DFT results

baddeleyite (ZrO<sub>2</sub>), nitrogen–niobium defect pair (N<sub>O</sub>–Nb<sub>Zr</sub>), charge +1, spin 1/2, on the O site with 3 Zr at a mean 2.09 Å, about C1 symmetry, nucleus: O with 3 Zr at 2.06 to 2.15 Å, 2.82 Å from the atom with the most spin; DD-PBE0 on HSE06 geometries (remark: this charge is never the stable one); isotropic ¹⁷O hyperfine coupling a -4.95 MHz; axial ¹⁷O hyperfine coupling b (A∥ = a + 2b) -3.89 MHz; quadrupole coupling eQVzz/h of ¹⁷O 0.59 MHz; net spin on the atom (in its Voronoi cell) 0.023 electrons